DFT results

## Ag2 Ga6 In1 in C2/m
r²SCAN results
Ag 4d orbital occupancy per atom: 9.7
mean energy of the filled silver 4d states measured from the Fermi level: -5.49 eV
In 5s orbital occupancy per atom: 1.2
mean energy of the filled indium 5s states measured from the Fermi level: -5.15 eV
In 5p orbital occupancy per atom: 1.8
mean energy of the filled indium 5p states measured from the Fermi level: -3.79 eV

## Fe1 O6 V2 in P2₁/c
r2SCAN+U results
electric field gradient (EFG) V_zz at iron nuclei: -4.56 ×10²¹ V/m²
Fe-site field-gradient asymmetry parameter: 0.55

## YAg2GaS4 in P1
r²SCAN results
incompressibility: 48 GPa

## BiAuBr6 in P-1
r2SCAN+rVV10 shifted to the HSE06 gap results
calculated offset of the absorption onset above the band gap: 0.12 eV
direct-transition absorption onset at α = 10 × 10⁴ cm⁻¹: 2.54 eV
direct optical absorption coefficient α at λ = 589 nm: 0.00 per μm
η_max of an ideal 0.5 μm thick solar cell (direct transitions only): 16.5 %

## Al1 Lu1 Rh1 in Pnma
r²SCAN results
5d-projected local density of states at the Fermi level per eV per lutetium atom: 0.54
4f-projected local density of states at the Fermi level per eV per lutetium atom: 0.004
4d-projected local density of states at the Fermi level per eV per rhodium atom: 0.33
3p-projected local density of states at the Fermi level per eV per aluminum atom: 0.43

## BaIn4Sn3 in P4/mmm, 119Sn Mössbauer spectrum
r²SCAN results
mean IS (vs. CaSnO₃ or SnO₂): 2.20 mm/s

## Co2 Fe1 Ir9 in P4/mmm
r²SCAN results
avg. Bader vol. (Fe): 8.9 Å³
avg. Bader vol. (Co): 9.2 Å³
avg. Bader vol. (Ir): 15.1 Å³

## Au1 Pd1 Ti1 Zn1 in F4̄3m
r²SCAN results
g(E_F): 0.74 per eV per atom

## Al1 Cd2 F8 Na1 in Cmmm
r²SCAN results
electron band mass: 0.56 mₑ

## C1 In2 Sc6 in Fm3̄m
r²SCAN results
net magnetization: 0.15 μB/atom

## K2 S1 Te1 Tl1 in P2₁/m
r2SCAN+rVV10 results
interband imaginary permittivity ε″ at 0.5 eV: 0.33
interband imaginary permittivity ε″ at 0.75 eV: 1.5
interband imaginary permittivity ε″ at 1 eV: 0.01
interband imaginary permittivity ε″ at 1.25 eV: 0.03
interband imaginary permittivity ε″ at 1.5 eV: 0.46
interband imaginary permittivity ε″ at 2 eV: 1.3

## ungemachite (K₃Na₈Fe(NO₃)₂(SO₄)₆·6H₂O)
r2SCAN+U+rVV10 results
average net Bader charge per O atom: -1.27 e

## Mn23 Yb6 in Fm3̄m
r²SCAN results
formation energy: -0.07 eV/atom

## TiTaSn in I4/mmm
r²SCAN results
Sn 5p orbital occupancy per atom: 3.1
mean energy of the filled tin 5p states measured from the Fermi level: -2.91 eV

## Mg2 Sr1 Y1 in P4/mmm
r²SCAN results
wavelength of the dip in reflectivity: 540 nm
reflectivity at the dip: 45 %

## Nb5 Ru6 Sc1 in P2/m
r²SCAN results
wavelength of the dip in reflectivity: 630 nm
reflectivity at the dip: 55 %